Calculated properties

formula & symmetry & method & result \\
\hline
ordered CsAgLaBr$_{0.5}$Cl$_{4.5}$ & C2 & r²SCAN & density ρ 4.11 g cm⁻³; decomposition energy ΔE$_{d}$ (compound minus competing phases) 42 meV/atom; cohesive energy per atom 3.83 eV per atom \\
Na$_{3}$Mn$_{2}$FeSb$_{3}$ (sodium manganese iron antimonide) & Cmme & r²SCAN & volume per atom 24.1 Å^3/atom \\
NdMnNiGe$_{2}$ (neodymium manganese nickel germanide) & P4$_{2}$/mmc & r²SCAN & volume per atom 17.7 Å^3/atom \\
BiBrO$_{2}$Zn & P4mm & r2SCAN+rVV10 & volume per atom 18.8 Å^3/atom \\
palladium(IV) oxide (PdO$_{2}$) & P6$_{3}$mc & HSE06 & calculated E$_{gap}$ 2.53 eV \\
Zr-W-Co-Ga compound ZrWCo$_{4}$Ga$_{2}$ & I4$_{1}$/amd & r²SCAN & total magnetic moment per atom 0.50 μ_B/atom \\
Gd-Lu-Sc-Al compound GdLu$_{2}$ScAl$_{4}$ & P4/mmm & r²SCAN & E(lowest non-FM order) − E(FM) 2 meV per magnetic atom \\
Sr2VO3Cl & Pmmn & r2SCAN+U+rVV10 & volume per atom 15.7 Å^3/atom \\